Calculated properties

compound	system	functional	remark	core-level C 1s binding-energy shift (relative to C bonded to 3 H and Hf in gaseous HfCp2Me2) [eV]
dried amorphous SiO2 substrate with exposed, strained silicon sites and 1.4 × 10¹⁴ free OH groups per cm²	C atom (in CH3; bonded to 3 H, and to Si of the surface) of reacted HfCp2Me2 (split into C11H13Hf (on O) and CH3 (on Si)), areal coverage of 0.69 per square nanometer	HSE06 ΔSCF on r2SCAN+rVV10 geometries	not checked against measurements; one small patch, and a learned potential made the glass; the surface is metastable, as it has a lower form; other products may be lower	1.60